Computed values

Within r²SCAN+rVV10, MoCl5 adsorbed on a full inhibitor layer of diethyl disulfide (bound by Et2S2 → 2 C2H5S*; 2.8 per nm²) on bare (100) face of TiN (1.78 nm² periodic slab model) (remark: not checked against measurements; its electronic state is in doubt; the adsorbed precursor is ionized, so this holds only at about one per cell) is found to have an energy change on adsorption of the intact molecule (negative if bound) of -1.58 eV.
Within optB88-vdW//r²SCAN+rVV10, Co(CO)3(NO) adsorbed on amorphous SiO2 with 4.1 OH per nm² (1.45 nm² cell) (remark: not checked against measurements; one patch of a glass that a learned potential made; the slab has a lower form) is found to have an energy change on adsorption of the intact molecule (negative if bound) of -0.87 eV.
HfCl4 adsorbed on a full inhibitor layer of pyridine (bound by pyridine → C5H4N* + ½ H2; 4.2 per nm²), less one molecule per cell, on Pt (111), bare (1.67 nm² periodic slab model) was studied in optB88-vdW//r²SCAN+rVV10 (remark: not checked against measurements; it binds more strongly between the inhibitors), where its energy change on adsorption of the intact molecule (negative if bound) equals -0.92 eV.
Tricarbonyl(trimethylenemethane)ruthenium adsorbed on a full inhibitor layer of octylphosphonic acid (bound by OctPO3H2 → PC8H18O3* + ½ H2; 5.4 per nm²), less one molecule per cell, on Cu (111), bare (1.48 nm² periodic slab model) was studied in rev-vdW-DF2//r²SCAN+rVV10 (remark: not checked against measurements; the reference layer relaxed to a lower form), where its energy change on adsorption of the intact molecule (negative if bound) equals -0.33 eV.
MoO2Cl2 adsorbed on a full inhibitor layer of (dimethylamino)trimethylsilane (bound by SiMe3(NMe2) + F* → C2H6N* + SiC3H9F; 2.5 per nm²) on HfO₂ (amorphous, 6.7 surface F per nm²) (1.19 nm² periodic slab model) was studied in r²SCAN+rVV10 (remark: not checked against measurements; includes a rearrangement of the surface; one patch of a glass that a learned potential made; the slab has a lower form), where its energy change on adsorption of the intact molecule (negative if bound) equals -1.37 eV.
Within optB88-vdW//r²SCAN+rVV10, bis(ethylcyclopentadienyl)ruthenium adsorbed on a full inhibitor layer of (dimethylamino)trimethylsilane (bound by SiMe3(NMe2) → SiC3H9* + C2H6N*; 1.2 per nm²) on W(110), with half a layer of O in threefold hollows (2×1) (1.70 nm² cell) (remark: not checked against measurements) is found to have an energy change on adsorption of the intact molecule (negative if bound) of -1.30 eV.
Within r²SCAN+rVV10, Mo(CO)6 adsorbed on a full inhibitor layer of hexanethiol (bound by HexSH → C6H13S* + ½ H2; 5.9 per nm²) on Mo (110), bare (1.54 nm² periodic slab model) (remark: not checked against measurements) is found to have an energy change on adsorption of the intact molecule (negative if bound) of -0.38 eV.
Within rev-vdW-DF2//r²SCAN+rVV10, tricarbonyl(trimethylenemethane)ruthenium adsorbed on H-terminated Co(0001) with one H atom in every fcc hollow (0.84 nm² periodic slab model) (remark: not checked against measurements) is found to have an energy change on adsorption of the intact molecule (negative if bound) of -0.41 eV.
Bis(ethylcyclopentadienyl)ruthenium adsorbed on a full inhibitor layer of 3-hexyne (bound by hexyne + H* → C6H11*; 2.8 per nm²) on Co native oxide surface model: wurtzite CoO(0001), 5.7 OH/nm², all bridging (1.40 nm² periodic slab model) was studied in r²SCAN+rVV10 (remark: not checked against measurements), where its energy change on adsorption of the intact molecule (negative if bound) equals -0.66 eV.
Within r²SCAN+rVV10, bis(ethylcyclopentadienyl)ruthenium adsorbed on a full inhibitor layer of (dimethylamino)trimethylsilane (bound by SiMe3(NMe2) → SiC5H14N* + ½ H2; 1.9 per nm²) on Ir (111), bare (1.59 nm² periodic slab model) (remark: not checked against measurements) is found to have an energy change on adsorption of the intact molecule (negative if bound) of -0.89 eV.
Tetrakis(ethylmethylamido)hafnium adsorbed on amorphous Si3N4 with 4.3 F and 4.3 NH per nm² (1.16 nm² cell) was studied in HSE06-D3(BJ)//r²SCAN+rVV10 (remark: not checked against measurements; crowded by its periodic images; one patch of a glass that a learned potential made; the slab has a lower form), where its energy change on adsorption of the intact molecule (negative if bound) equals -1.48 eV.
Mo(CO)6 adsorbed on bare NiSi(010), in the setting Pnma, whose b is the shortest axis (1.13 nm² cell) was studied in RPBE//r²SCAN+rVV10 (remark: not checked against measurements; the slab has a lower form), where its energy change on adsorption of the intact molecule (negative if bound) equals 0.78 eV.
H2O adsorbed on a full inhibitor layer of methanesulfonic acid (bound by MeSO3H → CH3SO3* + ½ H2; 5.7 per nm²) on bare Ru(0001) (1.57 nm² cell) was studied in optB88-vdW//r²SCAN+rVV10 (remark: r2SCAN+rVV10 missed its lab check on layers' densities and losses; the reference surface relaxed to a lower form), where its energy change on adsorption of the intact molecule (negative if bound) equals -0.51 eV.
Within rev-vdW-DF2//r²SCAN+rVV10, bis(ethylcyclopentadienyl)ruthenium adsorbed on a full inhibitor layer of butanethiol (bound by BuSH + NH2* → C4H9S* + NH3; 3.4 per nm²) on Si(100)-(2×1) surface with one NH₂ and one H per dimer and all NH₂ groups aligned on one side of the row (1.18 nm² periodic slab model) (remark: not checked against measurements) is found to have an energy change on adsorption of the intact molecule (negative if bound) of -0.62 eV.
Within optB88-vdW//r²SCAN+rVV10, bis(cyclopentadienyl)ruthenium adsorbed on hydroxylated rutile SnO₂ (110) slab with 4.7 terminal OH/nm² and 4.7 bridging OH/nm² (1.29 nm² periodic slab model) (remark: not checked against measurements; an electron probably moves on adsorption; sensitive to the slab's thickness) is found to have an energy change on adsorption of the intact molecule (negative if bound) of -0.85 eV.
Within rev-vdW-DF2//r²SCAN+rVV10, bis(cyclopentadienyl)ruthenium adsorbed on bare WC(0001) with W termination (0.88 nm² periodic slab model) (remark: not checked against measurements; a lower, reacted state exists; the adsorbed molecule has a nearly broken bond) is found to have an energy change on adsorption of the intact molecule (negative if bound) of -2.11 eV.
Tetrakis(dimethylamido)hafnium adsorbed on a full inhibitor layer of (dimethylamino)trimethylsilane (bound by SiMe3(NMe2) + H* → SiC3H9* + C2H7N; 2.8 per nm²), less one molecule per cell, on hydroxylated (0001) surface of wurtzite ZnO with 5.6 bridging OH groups per nm² (1.44 nm² periodic slab model) was studied in r²SCAN+rVV10 (remark: not checked against measurements; includes a rearrangement of the surface; the polar slab has an unscreened field), where its energy change on adsorption of the intact molecule (negative if bound) equals -1.94 eV.
Within optB88-vdW//r²SCAN+rVV10, Mo(CO)6 adsorbed on bare (100) face of TiC (1.21 nm² periodic slab model) (remark: not checked against measurements) is found to have an energy change on adsorption of the intact molecule (negative if bound) of -1.19 eV.
Within HSE06-D3(BJ)//r²SCAN+rVV10, tetrakis(dimethylamido)hafnium adsorbed on a full inhibitor layer of butanethiol (bound by BuSH + OH* → C4H9S* + H2O; 5.8 per nm²) on (0001)-oriented hexagonal La₂O₃ with a hydroxyl-terminated surface carrying 10.0 OH sites per nm² (1.20 nm² periodic slab model) (remark: not checked against measurements; the slab has a lower form; the surface has many forms, and lower ones may exist) is found to have an energy change on adsorption of the intact molecule (negative if bound) of -0.61 eV.
(cyclopentadienyl)indium adsorbed on a full inhibitor layer of aniline (bound by aniline + OH* → C6H6N* + H2O; 4.5 per nm²) on amorphous Al2O3 with 7.2 OH per nm² (1.11 nm² cell) was studied in rev-vdW-DF2//r²SCAN+rVV10 (remark: not checked against measurements; one patch of a glass that a learned potential made; the slab has a lower form), where its energy change on adsorption of the intact molecule (negative if bound) equals -0.30 eV.
Within r²SCAN+rVV10, H2 adsorbed on disordered RuO2 layer on Ru(0001), with 3.8 OH per nm² (a model of ruthenium's native oxide), carrying the product of MoCl5 → MoCl4* + Cl* (1.57 nm² periodic slab model) (remark: not checked against measurements; a structure isn't fully relaxed; one patch of a glass that a learned potential made; the precursor's own reaction is doubtful) is found to have an energy change on adsorption of the intact molecule (negative if bound) of -0.06 eV.